DFT results

According to HSE06 on r2SCAN geometries, a Ga atom (neighbours O at 1.86, 1.91, 1.93 and 1.97 Å; nearest metal In at 3.08 Å; 2.0 Å from the defect) at an O vacancy (charge +1; the missing O was bonded to 1 In and 2 Ga; nearest metals Ga at 2.0 Å, In at 2.0 Å, Ga at 2.5 Å, Ga at 3.0 Å and Ga at 3.4 Å) in a-InGaO (In:Ga = 1:2) (remark: a learned potential made the glass; this form is never the stable one in HSE06) has an atomic s spin population ρs in the PAW sphere of 0.014 electrons, a l = 1 projected spin population in the atom's PAW augmentation sphere of 0.016 electrons and a d spin density integrated over the atom's PAW sphere of 0.007 electrons.

According to optB88-vdW//rev-vdW-DF2, Si3H8* → SiH3SiH2SiH2* + H* on Cl-precovered Co/Si-terminated CoSi(100) (8.5 Cl/nm²) (1.17 nm² cell) (remark: the same calculation in rev-vdW-DF2 missed its lab check on clean surfaces' barriers; the surface itself rearranges; the layer rearranges into a higher form than its reference, and a lower one may exist) has a reverse activation energy relative to the separately adsorbed products of 0.32 eV and an apparent activation barrier, referenced to the gas-phase reactant of 0.67 eV.

According to optB88-vdW//rev-vdW-DF2, SiH3SiH2SiH2/Mo3Si(110) (Si termination, CO precoverage 3.0 nm⁻²) (1.35 nm² cell) (remark: the same calculation in rev-vdW-DF2 missed its lab check on clean surfaces) has an E_f (vs. SiH4(g), H2(g)) of -1.62 eV.

According to harmonic transition-state theory on r2SCAN+rVV10//rev-vdW-DF2, the reaction Zr(CH2)(CH3)Cp2* → Zr(CH3)Cp2* + CH2* on Al-terminated D023-ZrAl3(110) (remark: the same calculation in rev-vdW-DF2 missed its lab check on barriers; the barrier may be too low, as DFT didn't follow the whole path) has a log10 of the rate constant of the forward reaction in s⁻¹ at 200 °C of 1.8, a log10 of the rate constant of the forward reaction in s⁻¹ at 300 °C of 3.8, a log10 of the rate constant of the forward reaction in s⁻¹ at 400 °C of 5.2 and a common logarithm of the rate constant of the back reaction in s⁻¹ per site, at 300 °C and unit coverages of 2.5.

According to PBEsol on r2SCAN geometries, F on N's site (in the electrode's outer plane; nearest its centre are F at 0.0 Å, Ti at 2.3 Å and Ti at 2.3 Å) in a stack of monoclinic HfO2(010) between TiN(001) electrodes (remark: atoms' shifts narrowly missed their lab check; one small model of the interface; the stack has a lower, rebuilt form) has a mean initial-state Ti 2p core-electron binding energy shift (ΔCEBE) induced by the defect on 4 atoms lying 2.3 Å from its centre, the lower in value of 2 classes at that radius of -0.11 eV, an initial-state contribution to the defect-induced Ti 2p binding-energy shift ΔEB of an individual atom 2.3 Å from the defect center (algebraically higher of 2 distinct shifts at that distance) of 0.06 eV, a defect-induced initial-state O 1s core-level shift for one atom 2.8 Å from the defect center of 0.16 eV, a defect-induced N 1s XPS binding energy shift in the initial-state approximation for the one atom of the lower-valued of 2 types located 2.9 Å from the center of the defect of -0.09 eV, an initial-state contribution to the defect-induced N 1s binding-energy shift ΔEB of an individual atom 2.9 Å from the defect center (algebraically higher of 2 distinct shifts at that distance) of -0.02 eV and a mean initial-state N 1s core-electron binding energy shift (ΔCEBE) induced by the defect on 2 atoms lying 3.0 Å from its centre, the lower in value of 2 classes at that radius of 0.06 eV.

At the r2SCAN with semicore states level, a Zn atom (bonded to 5 O at 2.00 to 2.20 Å) in a-InZnO (In:Zn = 5:1) (defect-free, quenched sample 4) (remark: such values missed their lab check; a learned potential made the glass) shows a ⁶⁷Zn quadrupole coupling constant (C_Q) of -19.0 MHz.

At the r2SCAN ΔSCF level, the Cu-Ba pair (Cu_i–Ba_Hf) in monoclinic hafnium oxide (space group No. 14) (charge -1, atom: O with 2 Hf at 1.99 to 2.11 Å, 1 Cu at 2.04 Å and 1 Ba at 2.46 Å, 2.0 Å from the defect) (remark: such values missed their lab check) shows an O 1s core-level shift relative to the same site in the perfect crystal of -0.48 eV, an O 1s XPS chemical shift vs. the mean of all oxygen sites in the defect-free crystal of -0.72 eV, an initial-state component of the oxygen 1s XPS chemical shift, referenced to the same crystallographic site in the defect-free host of -0.33 eV and a screening contribution to the O 1s binding-energy shift with respect to the corresponding site in the pristine crystal of -0.15 eV.

At the r2SCAN with HSE06 band edges level, a Fe interstitial defect (Fe_i) in ferroelectric lithium tantalate (space group No. 161) (remark: a lower state may be missing; less sure for a partly filled d or f shell; a charge may not be stable; an unsure finite-size correction; the carriers may be the host's own; the host's gap is unsure; the guest may have taken a host atom's site) shows an E(6+/5+) - E_VBM of 0.16 eV and an E_CBM - E(6+/5+) of 5.28 eV.

According to r²SCAN, an O atom (bonded to 1 In and 2 Ga; 1.85 Å from the defect) at an O vacancy (charge +2; the missing O was bonded to 2 Ga and 1 Zn; nearest metals Ga at 1.4 Å, Zn at 2.2 Å, Ga at 2.5 Å, Zn at 2.7 Å and Zn at 2.8 Å) in amorphous 2:1:3 indium-gallium-zinc oxide (remark: not checked against measurements; a learned potential made the glass; includes a lasting rearrangement of the glass; without the cell's charged background, about 0.2 eV higher per unit of positive charge; with the core hole its sign may differ) has an initial-state contribution to the O 1s binding energy shift from the average over O atoms in the defect-free film of 0.21 eV and an initial-state O 1s core-level binding energy shift relative to the same atom in the defect-free structure of 0.60 eV.

According to transition-state theory on r2SCAN+rVV10 with PBEsol's prefactor, a single Sb adatom at a close-packed step on vicinal V(110) (remark: this method missed its lab check on barriers) has a hopping rate per path along the step edge, at its foot, at 25 °C of 45000 s⁻¹, a hopping rate per path along the step edge, at its foot, at 100 °C of 1.6e+06 s⁻¹, a hopping rate per path along the step edge, at its foot, at 250 °C of 9.1e+07 s⁻¹ and a hopping rate per path along the step edge, at its foot, at 400 °C of 8.6e+08 s⁻¹.

At the RPBE ΔSCF on r2SCAN+rVV10 geometries level, a Cl atom (bonded to 3 Cu of the surface) of the adsorbed product of the step BCl3 → BCl2* + Cl* on clean Cu(111) (coverage 1.14 per nm²) (remark: its lab check passed, but had no case like this; the product may have lower forms) shows a Cl 2p3/2 core-level binding energy relative to EF (calibrated against one experimental peak) of 198.42 eV.

According to HSE, the Ge-Ca pair (GeGa–CaGa) in wurtzite gallium nitride (in its lowest form at each charge) (remark: not checked against measurements) has a relaxation volume in charge state +1 with the Fermi level at the valence band maximum of 10.2 Å³, a defect relaxation volume in charge state +1 at EF = E_CBM of 16.3 Å³, a ∂E^f/∂ε_biax, (001) plane, tensile ε > 0, q = +1, EF = VBM of -236 meV/%, a rate of change of the formation energy with uniaxial-stress tensile strain along [100], q = +1, Fermi energy at the valence band edge, lowest value over orientations of -82 meV/% and an upper limit over orientations of the formation energy vs. tensile strain slope, uniaxial stress along [100], charge +1, Fermi energy at the valence band edge of -76 meV/%.